Calculated properties

We ran rev-vdW-DF2//r2SCAN+rVV10 on the reaction WF6 → WF5* + F* (opening one of the surface's Si-O bonds) on amorphous SiO2 with 4.1 OH per nm² (1.45 nm² cell) (remark: r2SCAN+rVV10 missed its lab check on barriers; one patch of a glass that a learned potential made; the slab has a lower form) and found that its ΔE‡ (from the adsorbed state) is 0.98 eV and its ΔETS (vs. separated reactants) is 0.54 eV.
We ran optB88-vdW//r2SCAN+rVV10 on the reaction Si-H* + MoOF4 → Si-(MoOF4·H)* on Si(100)-(2×1):H with one H per dimer atom (A = 1.18 nm² per cell) (remark: r2SCAN+rVV10 missed its lab check on barriers; an electron probably moves on adsorption) and found that its ΔE‡ (from the adsorbed state) is 1.09 eV.